Computed values

PBE run on Nb3CN2(010) surface (space group No. 71), 8.8-Å-thick slab finished: surface energy = 1.27 J/m2
revPBE run on orthorhombic tridymite (SiO2) (space group C2221), (110) surface, 4.4 Å film (remark: doubtful: it includes the strain energy of another functional's geometry) finished: surface energy = 0.48 J/m2 [experiment: SiO2 (amorphous): mean surface energy = 0.27 J/m² (surface enthalpy)]
PBE run on PtPdSi2(100) surface (space group No. 31), 3.6-Å-thick slab finished: surface energy = 1.13 J/m2
PBEsol run on MoIr(10-10) surface (space group No. 166), 4.7-Å-thick slab finished: surface energy = 2.93 J/m2
PBEsol run on NiCuAl2(100) surface (space group No. 44), 4.1-Å-thick slab finished: surface energy = 1.77 J/m2
rev-vdW-DF2 run on FeB-type TiSi(001) surface (space group No. 62), 9.9-Å-thick slab (remark: doubtful: it includes the strain energy of another functional's geometry) finished: surface energy = 2.69 J/m2
PBE run on Ti2Sn(11-20) surface (space group No. 194), 4.7-Å-thick slab (remark: doubtful: it includes the strain energy of another functional's geometry) finished: surface energy = 1.30 J/m2
PBE+D3 run on SnMgO2 (space group P4/nmm), (100) surface, 4.7 Å film (remark: doubtful: it includes the strain energy of another functional's geometry) finished: surface energy = 1.39 J/m2
PBEsol run on ZrMoIr2Si2(100) surface (space group No. 31), 3.8-Å-thick slab finished: surface energy = 2.63 J/m2
LDA run on Cd2ZnTe3 (space group P3m1), (11-20) surface, 6.9 Å film (remark: doubtful: it includes the strain energy of another functional's geometry) finished: surface energy = 0.43 J/m2
PBEsol run on AgCuAl3(11-20) surface (space group No. 156), 4.2-Å-thick slab finished: surface energy = 0.99 J/m2
PBE+U run on zinc-blende CuCl(110) surface (space group No. 216), 5.6-Å-thick slab (remark: doubtful: it includes the strain energy of another functional's geometry) finished: surface energy = 0.05 J/m2
SevenNet-l3i5 (machine-learned potential) run on AlNO4(100) surface (space group No. 82), 9.2-Å-thick slab finished: surface energy = -0.67 J/m2
PBE+D3(BJ) run on LiAgF4(001) surface (space group No. 14), 4.0-Å-thick slab (remark: doubtful: it includes the strain energy of another functional's geometry) finished: surface energy = 0.38 J/m2
RPBE run on AlN (space group F-43m), (110) surface, 9.3 Å film finished: surface energy = 2.04 J/m2
PET-MAD-S 1.6 (machine-learned potential) run on Ta2WCN2(010) surface (space group No. 38), 5.8-Å-thick slab finished: surface energy = 3.40 J/m2
LDA run on cubic InP(110) surface (space group No. 216), 12.5-Å-thick slab (remark: doubtful: it includes the strain energy of another functional's geometry) finished: surface energy = 0.82 J/m2 [experiment: surface energy = 0.86 J/m² (single crystal, (110) face, indentation bend fracture)]
WC run on GaAlNP(11-20) surface (space group No. 156), 3.5-Å-thick slab (remark: doubtful: it includes the strain energy of another functional's geometry) finished: surface energy = 0.66 J/m2
PBE run on HfN (space group P63/mmc), (10-10) surface, 8.1 Å film (remark: doubtful: it includes the strain energy of another functional's geometry) finished: surface energy = 2.06 J/m2
MACE-MPA-0 (machine-learned potential) run on PdZnAl(110) surface (space group No. 216), 4.1-Å-thick slab finished: surface energy = 0.87 J/m2
PBE+D3 run on MgCd2Te3(010) surface (space group No. 44), 13.7-Å-thick slab (remark: doubtful: it includes the strain energy of another functional's geometry) finished: surface energy = 0.35 J/m2
LDA run on WIrO4 (space group P-421m), (100) surface, 6.9 Å film (remark: doubtful: it includes the strain energy of another functional's geometry) finished: surface energy = 1.68 J/m2
MACE-MPA-0 (machine-learned potential) run on Ru3Ga(100) surface (space group No. 139), 5.6-Å-thick slab finished: surface energy = 2.21 J/m2
SevenNet-0 (machine-learned potential) run on CuInO2(11-20) surface (space group No. 156), 5.2-Å-thick slab finished: surface energy = 0.41 J/m2
PBEsol run on GaAl2P3 (space group P3m1), (11-20) surface, 7.7 Å film finished: surface energy = 0.95 J/m2
WC run on VAlBi(0001) surface (space group No. 151), 12.1-Å-thick slab (remark: doubtful: it includes the strain energy of another functional's geometry) finished: surface energy = 0.85 J/m2
PET-OMAD-S (machine-learned potential) run on TiWC (space group P3m1), (11-20) surface, 4.5 Å film finished: surface energy = 3.48 J/m2
PET-OMat-S (machine-learned potential) run on NaTl(001) surface (space group No. 227), 5.6-Å-thick slab finished: surface energy = 0.31 J/m2
PET-OMAD-S (machine-learned potential) run on wurtzite GaAs (space group P63mc), (10-10) surface, 3.5 Å film finished: surface energy = 0.51 J/m2 [experiment: GaAs (F-43m): surface energy = 0.87 J/m² ((110) face, fracture energy, fracture experiments)]
MACE-MPA-0 (machine-learned potential) run on CrCo(110) surface (space group No. 123), 6.9-Å-thick slab finished: surface energy = 2.76 J/m2
r2SCAN run on fluorite-type NiSi2(111) surface, 6.3-Å-thick slab (remark: doubtful: it includes the strain energy of another functional's geometry) finished: surface energy = 1.17 J/m2
PBEsol run on ScGa3C3(11-20) surface (space group No. 187), 8.6-Å-thick slab finished: surface energy = -0.07 J/m2